DFT results

Q: What does DFT-LDA give for a neutral Sb vacancy (site 2 of 2) in Al4PAsSb2 (P3m1) (32-atom cell) (remark: doubtful)?
A: The total spin moment ms of the cell is 0.333 μB and the largest atomic spin magnetic moment is 0.041 μB.

Q: What does HSEsol give for a Cs-for-Ba substitution (7-fold site) in orthorhombic Ba₃O₆V (No. 36) (16.7% Cs) (remark: doubtful: the cells may differ in a second way, such as a distortion that only some of them made, so their differences needn't come from the stated change)?
A: The total spin moment ms of the cell is 1 μB.

Q: What does DFT (PBEsol) give for a Sc-for-Ba substitution (10-fold site) in tetragonal Ba₃O₅Si (No. 140) (1 in 12)?
A: The total spin moment ms of the cell is 1 μB and the largest atomic spin magnetic moment is 0.063 μB.

Task: estimate the r2SCAN meta-GGA result for a Bi-for-Co substitution in wurtz-kesterite CoLi₂S₄Sn (1 in 4).
Answer: total spin moment ms of the cell 8 μB and largest atomic spin magnetic moment 2.384 μB